Computed values

## NaLi2Nb3O6 (Cm)
GAM results
E_form: -1.87 eV/atom

## MoN2 (P-6m2), at 4 GPa
DFT-r2SCAN results
computed energy band gap: 1.08 eV

## SnGe7Si4 (P1), (001) in-plane biaxial strain of +1.6%
GFN1-xTB (tight binding) results
average volume per atom: 24.5 Å³ per atom

## Ag4CaP2 (R-3m)
PET-OMat-S (machine-learned potential) results
E_form: -0.26 eV/atom

## Ti3N (R-3c)
DFT-PBEsol results
bulk modulus: 167 GPa

## Ga2AlSbTe3 (Cm)
DFT-PBEsol results
Voigt–Reuss–Hill shear modulus: 20.06 GPa
modulus of elasticity (Hill average): 49.83 GPa
ν (Hill average): 0.242
longitudinal sound velocity v_l (polycrystalline): 3.351 km/s
isotropic aggregate V_S: 1.954 km/s
Debye temperature Θ_D from the average sound velocity: 207.0 K

## BeZn4SSe4 (R3m)
DFT-PBEsol results
remark: without LO-TO splitting
top zone-centre optical mode: 526 1/cm

## In2Al5P7 (R3m)
DFT-PBEsol results
elastic stiffness coefficient c13: 44.54 GPa
elastic stiffness coefficient c33: 154.1 GPa
elastic stiffness coefficient c44: 35.84 GPa
ν (Hill average): 0.282
Vickers hardness H_V from an empirical formula: 6.180 GPa
longitudinal sound velocity v_l (polycrystalline): 6.529 km/s